tetragonal In2TeSe2 (I41md); r2SCAN+rVV10, averaged at 300 K; mean hole mass: 2.00 mₑ
orthorhombic InSBr (Pmmn); r2SCAN, averaged at 300 K; mean hole mass: 1.03 mₑ
monoclinic Cd2As3I (C2/c); r2SCAN+rVV10, averaged at 300 K; mean hole mass: 0.66 mₑ
1T-PtS2 (P-3m1); r2SCAN+D4, averaged at 300 K; mean hole mass: 0.80 mₑ
Ag2GaSe2I (I-4m2); r2SCAN+rVV10, averaged at 300 K; mean hole mass: 0.73 mₑ
TlCuZrSe3 (Cmcm); r2SCAN, averaged at 300 K; mean hole mass: 0.51 mₑ
tetragonal Zn2LiNaSb2 (I-42d); r2SCAN, averaged at 300 K; mean hole mass: 0.28 mₑ
trigonal Ga2BeO4 (P-3m1); r2SCAN, averaged at 300 K; mean hole mass: 1.30 mₑ
matlockite-type BiOI; r2SCAN+D4, averaged at 300 K; mean hole mass: 0.75 mₑ
GaSe (P-3m1); r2SCAN+D4, averaged at 300 K; mean hole mass: 0.38 mₑ [experiment: GaSe (phase not stated): hole mass 0.5 m_e (density-of-states, approximate value, p-type, Hall constant)]
orthorhombic CdBaTe2 (Pnma); r2SCAN, averaged at 300 K; mean hole mass: 0.66 mₑ
orthorhombic AlTeI (Pnnm); r2SCAN+rVV10, averaged at 300 K; mean hole mass: 0.94 mₑ
CuSi2AsP2 (Cc); r2SCAN+rVV10, averaged at 300 K; mean hole mass: 0.37 mₑ
alpha-MnSe (Fm-3m); r2SCAN, averaged at 300 K; mean hole mass: 0.38 mₑ
rhombohedral Mn2ThSr2As4 (R-3m); r2SCAN, averaged at 300 K; mean hole mass: 0.64 mₑ
Bi3SI3 (P21/m); r2SCAN+rVV10, averaged at 300 K; mean hole mass: 0.76 mₑ
ZnAl2Se4 (Fd-3m); r2SCAN+rVV10, averaged at 300 K; mean hole mass: 0.55 mₑ
KLiIn2Sb2 (P3m1); r2SCAN, averaged at 300 K; mean hole mass: 0.30 mₑ
monoclinic NaSH (P21/m); r2SCAN+rVV10, averaged at 300 K; mean hole mass: 1.33 mₑ
orthorhombic InTeI (Cmc21); r2SCAN, averaged at 300 K; mean hole mass: 0.61 mₑ
tetragonal InTlS2 (I-42d); r2SCAN, averaged at 300 K; mean hole mass: 0.90 mₑ
monoclinic SnMgGeO5 (C2/c); a calculation of effective masses (r2SCAN on HSE06's structure, without spin-orbit coupling); mean hole mass: 3.91 mₑ; density-of-states mass of the electrons: 0.32 mₑ; electron mass in the lightest direction: 0.32 mₑ; electron mass in the heaviest direction: 0.34 mₑ; electrons' distance to the next band at their edge: 3.28 eV; density-of-states mass of the holes: 8.33 mₑ
chalcostibite CuSbS2; r2SCAN+D4, averaged at 300 K; mean hole mass: 2.36 mₑ
rhombohedral CrInS3 (R3c); r2SCAN, averaged at 300 K; mean hole mass: 2.18 mₑ